Simulation summary

Formula; Space group; Method; Result
C30H32N6NiO4P2S4; P-1; r²SCAN+rVV10; "nearest neighbours (H–C) 1.08 Å; nearest neighbours (N–N) 1.31 Å; nearest neighbours (N–C) 1.33 Å; nearest neighbours (C–O) 1.35 Å; nearest neighbours (C–C) 1.38 Å; nearest neighbours (P–O) 1.61 Å"
Mg2Pt3Au3; Pmmm; r2SCAN; "nearest neighbours (Mg–Pt) 2.78 Å; nearest neighbours (Mg–Au) 2.79 Å; nearest neighbours (Pt–Au) 2.82 Å; nearest neighbours (Au–Au) 2.83 Å"
In3Ga8Sn; P3m1; r2SCAN; "nearest neighbours (Ga–Ga) 2.76 Å; nearest neighbours (In–Ga) 3.18 Å; nearest neighbours (In–Sn) 3.21 Å; nearest neighbours (In–In) 3.24 Å"
Y3Mg3RhIr2; P-62m; r2SCAN; "nearest neighbours (Mg–Rh) 2.68 Å; nearest neighbours (Mg–Ir) 2.80 Å; nearest neighbours (Y–Ir) 2.98 Å"